## unsupported 6-cation-layer HfO2 (100) slab cleaved from the cubic Fm-3m phase, 1 H2O(ads) per side per cell, cell area 25 Å²
HSE06 on r2SCAN+rVV10 geometries results
remark: not checked against measurements; the film left that phase as it relaxed, and what it became depends on the search
excess energy per surface area (mean of both faces, relative to the crystal and free H2O at 0 K): -0.159 J/m²
energy relative to the bulk monoclinic (P21/c) phase and free H2O at 0 K: 195.1 meV per cation

## polar o-phase (Pca21) ZrO2 (001) film with 8 layers of metal ions and vacuum on both sides, polar axis c, each side gains 2 H2O for every 27 Å² cell, face names follow the film's polarization when cut
one-shot HSE06 on r2SCAN+rVV10 orbitals and geometries results
remark: not checked against measurements; the film left that phase as it relaxed, and what it became depends on the search
excess energy per surface area (mean of both faces, relative to the crystal and free H2O at 0 K): -0.198 J/m²
energy relative to the bulk monoclinic (P21/c) phase and free H2O at 0 K: 21.2 meV per cation

## a free-standing (110) film of 10 cation layers cut from rock salt (Fm-3m) GaN, 2×2 cell, with 3 H2O taken up on each face per 50 Å² cell
one-shot HSE06 on r2SCAN+rVV10 orbitals and geometries results
remark: not checked against measurements; the film's outer layers changed phase
excess energy per surface area (mean of both faces, relative to the crystal and free H2O at 0 K): -1.435 J/m²
energy relative to the bulk wurtzite (P63mc) phase and free H2O at 0 K: 746.4 meV per cation

## free-standing (0001) film of 4 cation layers cut from hexagonal (P-3m1) La2O3, 2×2, each face 1 × (O → 2 Cl) per 53 Å² cell, cell for indices 3.9 × 3.9 × 6.1 Å
r2SCAN+rVV10 results
remark: not checked against measurements; the film left that phase as it relaxed, and what it became depends on the search
excess energy per surface area (mean of both faces, relative to the crystal and free HCl and H2O at 0 K): 0.152 J/m²
energy relative to the bulk hexagonal (P-3m1) phase and free HCl and H2O at 0 K: 63.5 meV per cation
energy change from the bare film (per O replaced by 2 Cl, taking up HCl and giving off H2O, negative if favorable): -2.738 eV
magnitude of the difference between its faces' vacuum levels: 0.00 eV

## polar o-phase (Pca21) Hf0.5Zr0.5O2 (011) film with 8 layers of metal ions and vacuum on both sides, unpassivated surfaces, -1.5% equibiaxial strain, polar direction c, Hf and Zr ordered in alternate layers
PBEsol on r2SCAN+rVV10 geometries results
remark: not checked against measurements; includes the effect of the field from its faces' net charge; it may have no barrier to the lower form; only metastable
excess energy per surface area (mean of both faces, relative to the equally strained crystal): 1.707 J/m²
energy relative to the bulk monoclinic (P21/c) phase without strain: 554.1 meV per cation